When Sc on Si's site at the I3 (T2) stacking fault on (0001) in Si [P63/mmc] (charge -1, relative to its site in the bulk) is calculated with PBEsol on rescaled r2SCAN geometries (VASP) (remark: not checked against measurements; a lower structure may be missing), the site energy (1.2 Å from the fault's middle, in hexagonal stacking) is 0.120 eV and the site energy (2.0 Å from the fault's middle, in cubic stacking) is -0.202 eV.